{"compound": "(11-20) Cu2InAlO4 surface", "space_group": "P-3m1", "system": "4.7 Å film", "method": "DFT-PBE", "surface formation energy [J/m^2]": 0.85}
{"compound": "MgZnSe2", "space_group": "P3m1", "method": "PET-OMAD-S (machine-learned potential)", "incompressibility [GPa]": 53}
{"compound": "diplatinum silicide (Pt2Si)", "space_group": "P-62m", "system": "(10-10) face, 5.6 Å film", "method": "DFT-PBEsol", "N(E) within ~0.2 eV of EF [states/eV per atom]": 0.396}
{"compound": "(110) chalcopyrite cadmium germanium phosphide surface", "system": "8.1 Å film", "method": "DFT-r2SCAN", "electron affinity (EA) [eV]": 4.44, "expt.": "CdGeP2 (chalcopyrite, I-42d): electron affinity = 3.98 eV"}
{"compound": "NbWS2Se2", "space_group": "P-6m2", "system": "neutral Nb-on-W antisite defect, 24-atom cell, from the pure elements", "method": "r2SCAN+rVV10", "remark": "doubtful: it includes the strain energy of another functional's geometry", "formation enthalpy [eV]": -1.18}
{"compound": "WRh3", "space_group": "P63/mmc", "system": "(0001) surface, 6.6 Å film", "method": "DFT-PBEsol", "work function φ [eV]": 5.17}
{"compound": "Sb4SeTe5", "space_group": "P1", "system": "neutral Se self-interstitial, 30-atom cell, from the pure elements", "method": "PET-OMat-S+D3(BJ) (machine-learned potential)", "formation enthalpy [eV]": 1.39}
{"compound": "Na2PtC2", "space_group": "P-3m1", "system": "neutral C vacancy, 30-atom cell", "method": "DFT-r2SCAN", "total magnetization of the cell [μ_B]": 2, "max. atomic spin moment ms [μ_B]": 0.674}
{"compound": "C49-titanium disilicide", "system": "Si-site Sb (12-fold site), 12.5% Sb", "method": "DFT-r2SCAN", "a-axis length [angstrom]": 3.588, "unit-cell edge length b [angstrom]": 14.07, "cell length c [angstrom]": 3.625, "mean distance between the dopant and its 12 nearest neighbours [angstrom]": 2.907, "ΔV_atom/V_atom [%]": 7.469}
{"compound": "GeSi3", "space_group": "C2/m", "method": "DFT-r2SCAN", "V/N [Å3/atom]": 20.7}
{"compound": "(10-10) In6PN5 surface", "space_group": "P31m", "system": "5.5 Å film", "method": "DFT-HSE06", "valence band maximum below the vacuum level [eV]": 5.50}
{"compound": "(0001) HfZr3 surface", "space_group": "P6_3/mmc", "system": "7.6 Å film", "method": "DFT-PBEsol", "N(E) within ~0.2 eV of EF [states/eV per atom]": 1.598}
{"compound": "(110) tetragonal silver gallium sulfide surface", "system": "6.0 Å film", "method": "DFT-r2SCAN", "surface formation energy [J/m^2]": 0.48}
{"compound": "(100) TaIrSi2 surface", "space_group": "Pmn2_1", "system": "10.3 Å film", "method": "DFT-PBE", "work function φ [eV]": 4.48}
{"compound": "InAl2As3", "space_group": "P3m1", "system": "Al-site Mg (site 1 of 2), under -1% of biaxial strain in the (0001) plane ({111} on the underlying cubic axes), 1 in 8", "method": "LAK", "remark": "doubtful: it includes the strain energy of another functional's geometry", "ΔE_sub [eV]": 0.70}
{"compound": "Ca4OF6", "space_group": "P4_2/nmc", "method": "SevenNet-0 (machine-learned potential)", "Hill-averaged shear modulus GH [GPa]": 35.74, "VRH-averaged elastic modulus E [GPa]": 92.44, "c11 [GPa]": 118.2, "c12 [GPa]": 53.47, "c13 [GPa]": 49.38, "c33 [GPa]": 129.5}